Computed values

With SCAN, we obtain for Ta6SnSb in Pm-3 (1 + 1 superlattice) (remark: doubtful: it includes the strain energy of another functional's geometry) a heat of formation of -0.13 eV per atom.
With PET-MAD-S 1.6+D3(BJ) (machine-learned potential), we obtain for SbAsSSeI2 in #6 (superlattice with a 1 + 1 repeat) a heat of formation of -0.41 eV per atom.
Calculations on InAuB2C2 in P-3m1 with vdW-DF-cx (remark: doubtful: it includes the strain energy of another functional's geometry) yield a heat of formation of 0.50 eV per atom.
With AM05, we obtain for YAgMg in #194 (remark: doubtful: it includes the strain energy of another functional's geometry) a heat of formation of -0.20 eV per atom.
With DFT (r2SCAN), we obtain for LaHO2 in P21/m a heat of formation of -2.83 eV per atom.
Calculations on Ca3Pb in #221 with DFT (PBEsol) yield a heat of formation of -0.42 eV per atom.
With DFT (PBE), we obtain for HgSiN2 in P3m1 (remark: doubtful: it includes the strain energy of another functional's geometry) a heat of formation of 0.27 eV per atom.
Calculations on LaPt2AlSi in P4/nmm with DFT-LDA (remark: doubtful: it includes the strain energy of another functional's geometry) yield a heat of formation of -1.10 eV per atom.
With rSCAN, we obtain for NbSbTe8 in #89 (superlattice with a 1 + 1 repeat) (remark: doubtful: it includes the strain energy of another functional's geometry) a heat of formation of -0.09 eV per atom.
Calculations on LaPd2GaSb in #28 (superlattice with a 2 + 2 repeat) with PET-MAD-S 1.6 (machine-learned potential) yield a heat of formation of -0.95 eV per atom.
With PBE+D3(BJ), we obtain for GaAlAsSb in #160 (remark: doubtful: it includes the strain energy of another functional's geometry) a heat of formation of -0.21 eV per atom.
Calculations on AgCuNiSn in #6 with DFT (r2SCAN) (remark: doubtful: it includes the strain energy of another functional's geometry) yield a heat of formation of 0.09 eV per atom.
With DFT (r2SCAN), we obtain for tetragonal WSi2 in I4/mmm (remark: doubtful: it includes the strain energy of another functional's geometry) a heat of formation of -0.31 eV per atom. Measurements on it find a formation enthalpy of -94.1 kJ/mol (298 K).
With optB88-vdW, we obtain for HfZr2MoC2N2 in Pm (2 + 2 superlattice) a heat of formation of -0.97 eV per atom.
Calculations on C15 CaIr2 in Fd-3m with DFT (PBEsol) yield a heat of formation of -0.42 eV per atom.
Calculations on Hf2S2TeSe in #156 (superlattice with a 1 + 1 repeat) with rev-vdW-DF2 yield a heat of formation of -1.49 eV per atom.
Calculations on HfZrCl8 in #3 (superlattice with a 1 + 1 repeat) with PBE+D3(BJ) yield a heat of formation of -1.93 eV per atom.
With optB88-vdW, we obtain for Ge2S3Se in #156 a heat of formation of -0.26 eV per atom.
With DFT (PBE), we obtain for a sheet of GeC (remark: doubtful: it includes the strain energy of another functional's geometry) a heat of formation of 0.83 eV per atom.
With MACE-MPA-0 (machine-learned potential), we obtain for Cu4O2SeS in #3 (superlattice with a 1 + 1 repeat) (remark: doubtful) a heat of formation of -0.35 eV per atom.
With DFT (PBE), we obtain for Fe2Co2PdPtNi2 in #47 (superlattice with a 1 + 1 repeat) (remark: doubtful: it includes the strain energy of another functional's geometry) a heat of formation of -0.08 eV per atom.
With DFT (r2SCAN), we obtain for rock-salt CrN in Fm-3m (remark: not the ground state; doubtful) a heat of formation of -0.75 eV per atom. As measured, CrN (Fm-3m) has a formation enthalpy of -124 kJ/mol (cubic).
With RPBE, we obtain for HgZnSeTe in R3m (remark: doubtful: it includes the strain energy of another functional's geometry) a heat of formation of -0.25 eV per atom.
With DFT (PBE), we obtain for Sc2AlN3 in I4/mmm (remark: doubtful: it includes the strain energy of another functional's geometry) a heat of formation of -1.58 eV per atom.
Calculations on TaAs2 in #139 with DFT (PBE) yield a heat of formation of -0.23 eV per atom.
Calculations on a two-dimensional (2D) nanosheet of GaSe with LAK (remark: doubtful: it includes the strain energy of another functional's geometry) yield a heat of formation of -0.67 eV per atom.
With PET-OMAD-S (machine-learned potential), we obtain for TiMoSiGe in #156 (superlattice with a 1 + 1 repeat) a heat of formation of -0.37 eV per atom.
With PBE+D3(BJ), we obtain for CdZnS2 in #156 a heat of formation of -0.74 eV per atom.
Calculations on MoWAl2N4 in #156 (superlattice with a 1 + 1 repeat) with DFT-LDA yield a heat of formation of -0.95 eV per atom.
Calculations on Ta2MoWCN in #10 (superlattice with a 2 + 2 repeat) with DFT (PBEsol) yield a heat of formation of -0.52 eV per atom.
Calculations on NbMoTiVSi4 in #25 (superlattice with a 2 + 2 repeat) with MACE-MPA-0 (machine-learned potential) yield a heat of formation of -0.32 eV per atom.
With DFT (PBEsol), we obtain for Cd4S2TeSe in #115 (superlattice with a 3 + 3 repeat) a heat of formation of -0.52 eV per atom.